| formula | symmetry | case | expt. | theory | remark | calculated band gap [eV] |
|---|---|---|---|---|---|---|
| SrMgZn2Ge2 | P-3m1 | - | - | SOGGA | - | 0.0 |
| W2AlNi | Pmm2 | - | - | HSE06 | - | 0.0 |
| PbCdSn2S4 | C2/m | - | - | HSE06 | - | 1.0 |
| YCuIn | P-62m | - | - | HISS | - | 0.0 |
| AgRuAu2 | I-4m2 | - | - | HSE06 | - | 0.0 |
| Cd2Zn2SeTe3 | P3m1 | - | - | WC | doubtful: the gap is so narrow that the bands may be crossed or inverted | 0.1 |
| Sc5AlN6 | Cmmm | - | - | r2SCAN+D3(BJ)-ATM | - | 0.5 |
| Mn2B | I4/mcm | - | Mn2B (phase not stated): band gap = 0 eV (a metal, no gap) | MS1 | - | 0.0 |
| Ta2Cu2Si2AsP | P4mm | - | - | r2SCAN | - | 0.0 |
| Zr4CN | Cmmm | +2% biaxial strain in the (010) plane | - | optB86b-vdW | - | 0.0 |
| PI3 | P-1 | - | - | HSE06+D3(BJ) | - | 2.6 |
| monoclinic GaTe | - | - | band gap = 1.66 eV (layered, 300 K) | r2SCAN+rVV10 | - | 1.3 |